isolated neutral Sc–Se diatomic system, lowest unrestricted SCF solution located
functional: scalar-relativistic r2SCAN
expectation value of S² (2 Å apart): 0.75

isolated neutral Cs–Hf diatomic system, lowest unrestricted SCF solution located
functional: scalar-relativistic r2SCAN
expectation value of S² (1.5 Å apart): 3.76
expectation value of S² (1.6 Å apart): 3.77
expectation value of S² (1.8 Å apart): 3.78
expectation value of S² (2 Å apart): 3.78
expectation value of S² (2.2 Å apart): 3.78
expectation value of S² (2.4 Å apart): 3.81

isolated neutral Mn–I diatomic system, lowest unrestricted SCF solution located
functional: scalar-relativistic r2SCAN
expectation value of S² (2.2 Å apart): 12.01

isolated neutral Na–Tl diatomic system, lowest unrestricted SCF solution located
functional: scalar-relativistic r2SCAN
expectation value of S² (2 Å apart): 2.01
expectation value of S² (2.2 Å apart): 2.01
expectation value of S² (2.4 Å apart): 2.01
expectation value of S² (2.6 Å apart): 2.01
expectation value of S² (2.8 Å apart): 2.01

isolated neutral Pd–Re diatomic system, lowest unrestricted SCF solution located
functional: scalar-relativistic r2SCAN
expectation value of S² (0.4 Å apart): 2.10
expectation value of S² (0.45 Å apart): 3.76
expectation value of S² (0.5 Å apart): 3.76
expectation value of S² (0.6 Å apart): 8.75
expectation value of S² (0.7 Å apart): 8.75
expectation value of S² (0.8 Å apart): 3.88

isolated neutral Fe–Cu diatomic system, lowest unrestricted SCF solution located
functional: scalar-relativistic r2SCAN
expectation value of S² (2 Å apart): 8.79

isolated neutral Pd–Bi diatomic system, lowest unrestricted SCF solution located
functional: scalar-relativistic r2SCAN
expectation value of S² (0.9 Å apart): 0.76
expectation value of S² (1 Å apart): 0.76
expectation value of S² (1.1 Å apart): 0.76
expectation value of S² (1.2 Å apart): 0.76
expectation value of S² (1.3 Å apart): 3.76
expectation value of S² (1.4 Å apart): 3.76

isolated neutral Y–Zr diatomic system, lowest unrestricted SCF solution located
functional: scalar-relativistic r2SCAN
expectation value of S² (0.3 Å apart): 0.75
expectation value of S² (0.35 Å apart): 0.75
expectation value of S² (0.4 Å apart): 0.75
expectation value of S² (0.45 Å apart): 0.76
expectation value of S² (0.5 Å apart): 0.76
expectation value of S² (0.6 Å apart): 0.76

isolated neutral V–As diatomic system, lowest unrestricted SCF solution located
functional: scalar-relativistic r2SCAN
expectation value of S² (0.25 Å apart): 0.00
expectation value of S² (0.3 Å apart): 0.00
expectation value of S² (0.35 Å apart): 0.00
expectation value of S² (0.4 Å apart): 0.00
expectation value of S² (0.45 Å apart): 0.00
expectation value of S² (0.5 Å apart): 0.00

isolated neutral S–La diatomic system, lowest unrestricted SCF solution located
functional: scalar-relativistic r2SCAN
expectation value of S² (0.25 Å apart): 3.75
expectation value of S² (0.3 Å apart): 4.76
expectation value of S² (0.35 Å apart): 0.75
expectation value of S² (0.4 Å apart): 0.75
expectation value of S² (0.45 Å apart): 0.75
expectation value of S² (0.5 Å apart): 0.76

an isolated pair of neutral Br and Bi atoms, lowest electronic state found, spin-unrestricted
functional: scalar-relativistic r2SCAN
expectation value of S² (1.4 Å apart): 2.01
expectation value of S² (1.5 Å apart): 2.01
expectation value of S² (1.6 Å apart): 2.01
expectation value of S² (1.8 Å apart): 2.01
expectation value of S² (2 Å apart): 2.01
expectation value of S² (2.2 Å apart): 2.01

isolated neutral Ne–Bi diatomic system, lowest unrestricted SCF solution located
functional: scalar-relativistic r2SCAN
expectation value of S² (0.6 Å apart): 0.76
expectation value of S² (0.7 Å apart): 0.76
expectation value of S² (0.8 Å apart): 0.75
expectation value of S² (0.9 Å apart): 0.75
expectation value of S² (1 Å apart): 0.76
expectation value of S² (1.1 Å apart): 0.76

isolated neutral Al–Ir diatomic system, lowest unrestricted SCF solution located
functional: scalar-relativistic r2SCAN
expectation value of S² (1.2 Å apart): 0.48
expectation value of S² (1.3 Å apart): 0.34
expectation value of S² (1.4 Å apart): 0.10
expectation value of S² (1.5 Å apart): 0.00
expectation value of S² (1.6 Å apart): 2.03
expectation value of S² (1.8 Å apart): 2.03

isolated neutral Al–Zr diatomic system, lowest unrestricted SCF solution located
functional: scalar-relativistic r2SCAN
expectation value of S² (0.5 Å apart): 3.76
expectation value of S² (0.6 Å apart): 0.76
expectation value of S² (0.7 Å apart): 0.76
expectation value of S² (0.8 Å apart): 0.76
expectation value of S² (0.9 Å apart): 3.79
expectation value of S² (1 Å apart): 3.86

isolated neutral Pd–La diatomic system, lowest unrestricted SCF solution located
functional: scalar-relativistic r2SCAN
expectation value of S² (0.8 Å apart): 3.76
expectation value of S² (0.9 Å apart): 0.75
expectation value of S² (1 Å apart): 0.77
expectation value of S² (1.1 Å apart): 0.77
expectation value of S² (1.2 Å apart): 0.77
expectation value of S² (1.3 Å apart): 0.77

isolated neutral Mn–Re diatomic system, lowest unrestricted SCF solution located
functional: scalar-relativistic r2SCAN
expectation value of S² (0.7 Å apart): 2.16
expectation value of S² (0.8 Å apart): 2.08
expectation value of S² (0.9 Å apart): 2.09
expectation value of S² (1 Å apart): 2.09
expectation value of S² (1.1 Å apart): 2.05
expectation value of S² (1.2 Å apart): 2.01

isolated neutral B–Na diatomic system, lowest unrestricted SCF solution located
functional: scalar-relativistic r2SCAN
expectation value of S² (1.2 Å apart): 2.03
expectation value of S² (1.3 Å apart): 2.03
expectation value of S² (1.4 Å apart): 2.03
expectation value of S² (1.5 Å apart): 2.03
expectation value of S² (1.6 Å apart): 2.02
expectation value of S² (1.8 Å apart): 2.01

an isolated pair of neutral H and Ir atoms, lowest electronic state found, spin-unrestricted
functional: scalar-relativistic r2SCAN
expectation value of S² (0.7 Å apart): 1.00
expectation value of S² (0.8 Å apart): 1.00
expectation value of S² (0.9 Å apart): 2.00
expectation value of S² (1 Å apart): 2.00
expectation value of S² (1.1 Å apart): 2.00
expectation value of S² (1.2 Å apart): 2.00

isolated neutral Be–Ca diatomic system, lowest unrestricted SCF solution located
functional: scalar-relativistic r2SCAN
expectation value of S² (0.7 Å apart): 2.01
expectation value of S² (0.8 Å apart): 2.01
expectation value of S² (0.9 Å apart): 2.02
expectation value of S² (1 Å apart): 2.03
expectation value of S² (1.1 Å apart): 2.04
expectation value of S² (1.2 Å apart): 2.07

isolated neutral Cd–Sb diatomic system, lowest unrestricted SCF solution located
functional: scalar-relativistic r2SCAN
expectation value of S² (1.4 Å apart): 0.76
expectation value of S² (1.5 Å apart): 0.76
expectation value of S² (1.6 Å apart): 0.76
expectation value of S² (1.8 Å apart): 0.76
expectation value of S² (2 Å apart): 0.76
expectation value of S² (2.2 Å apart): 0.76

an isolated pair of neutral Zn and Hg atoms, lowest electronic state found, spin-unrestricted
functional: scalar-relativistic r2SCAN
expectation value of S² (1.4 Å apart): 0.00
expectation value of S² (1.5 Å apart): 0.00
expectation value of S² (1.6 Å apart): 0.00
expectation value of S² (1.8 Å apart): 0.00
expectation value of S² (2 Å apart): 0.00
expectation value of S² (2.2 Å apart): 0.00

isolated neutral Cr–Pb diatomic system, lowest unrestricted SCF solution located
functional: scalar-relativistic r2SCAN
expectation value of S² (0.7 Å apart): 0.00
expectation value of S² (0.8 Å apart): 0.00
expectation value of S² (0.9 Å apart): 0.00
expectation value of S² (1 Å apart): 0.24
expectation value of S² (1.1 Å apart): 0.94
expectation value of S² (1.2 Å apart): 3.20

isolated neutral Al–Sr diatomic system, lowest unrestricted SCF solution located
functional: scalar-relativistic r2SCAN
expectation value of S² (1.8 Å apart): 0.78
expectation value of S² (2 Å apart): 3.76
expectation value of S² (2.2 Å apart): 3.76
expectation value of S² (2.4 Å apart): 3.75
expectation value of S² (2.6 Å apart): 3.76
expectation value of S² (2.8 Å apart): 3.76

isolated neutral Ca–Cu diatomic system, lowest unrestricted SCF solution located
functional: scalar-relativistic r2SCAN
expectation value of S² (0.5 Å apart): 3.75
expectation value of S² (0.6 Å apart): 0.77
expectation value of S² (0.7 Å apart): 0.76
expectation value of S² (0.8 Å apart): 0.76
expectation value of S² (0.9 Å apart): 0.76
expectation value of S² (1 Å apart): 0.76

isolated neutral O–Ir diatomic system, lowest unrestricted SCF solution located
functional: scalar-relativistic r2SCAN
expectation value of S² (0.5 Å apart): 3.76
expectation value of S² (0.6 Å apart): 3.76
expectation value of S² (0.7 Å apart): 0.76
expectation value of S² (0.8 Å apart): 0.76
expectation value of S² (0.9 Å apart): 0.76
expectation value of S² (1 Å apart): 0.75

an isolated pair of neutral Mg and Pb atoms, lowest electronic state found, spin-unrestricted
functional: scalar-relativistic r2SCAN
expectation value of S² (0.25 Å apart): 0.00
expectation value of S² (0.3 Å apart): 0.00
expectation value of S² (0.35 Å apart): 0.00
expectation value of S² (0.4 Å apart): 0.00
expectation value of S² (0.45 Å apart): 0.00
expectation value of S² (0.5 Å apart): 0.00

an isolated pair of neutral K and Ge atoms, lowest electronic state found, spin-unrestricted
functional: scalar-relativistic r2SCAN
expectation value of S² (1.8 Å apart): 0.76
expectation value of S² (2 Å apart): 0.76
expectation value of S² (2.2 Å apart): 3.75
expectation value of S² (2.4 Å apart): 3.75
expectation value of S² (2.6 Å apart): 3.75

isolated neutral Cl–Tc diatomic system, lowest unrestricted SCF solution located
functional: scalar-relativistic r2SCAN
expectation value of S² (0.6 Å apart): 0.00
expectation value of S² (0.7 Å apart): 0.00
expectation value of S² (0.8 Å apart): 2.01
expectation value of S² (0.9 Å apart): 2.02
expectation value of S² (1 Å apart): 2.01
expectation value of S² (1.1 Å apart): 2.01

isolated neutral Sr–Tc diatomic system, lowest unrestricted SCF solution located
functional: scalar-relativistic r2SCAN
expectation value of S² (1.3 Å apart): 0.75
expectation value of S² (1.4 Å apart): 0.75
expectation value of S² (1.5 Å apart): 0.75
expectation value of S² (1.6 Å apart): 0.75
expectation value of S² (1.8 Å apart): 0.76
expectation value of S² (2 Å apart): 3.86

isolated neutral Ti–Mo diatomic system, lowest unrestricted SCF solution located
functional: scalar-relativistic r2SCAN
expectation value of S² (1.2 Å apart): 0.00
expectation value of S² (1.3 Å apart): 0.00
expectation value of S² (1.4 Å apart): 0.00
expectation value of S² (1.5 Å apart): 0.00
expectation value of S² (1.6 Å apart): 2.00
expectation value of S² (1.8 Å apart): 2.29

isolated neutral He–Au diatomic system, lowest unrestricted SCF solution located
functional: scalar-relativistic r2SCAN
expectation value of S² (0.35 Å apart): 0.75
expectation value of S² (0.4 Å apart): 0.75
expectation value of S² (0.45 Å apart): 0.75
expectation value of S² (0.5 Å apart): 0.75
expectation value of S² (0.6 Å apart): 0.75
expectation value of S² (0.7 Å apart): 0.75

isolated neutral Nb–W diatomic system, lowest unrestricted SCF solution located
functional: scalar-relativistic r2SCAN
expectation value of S² (0.35 Å apart): 0.77
expectation value of S² (0.4 Å apart): 3.76
expectation value of S² (0.45 Å apart): 0.75
expectation value of S² (0.5 Å apart): 0.75
expectation value of S² (0.6 Å apart): 0.75
expectation value of S² (0.7 Å apart): 0.75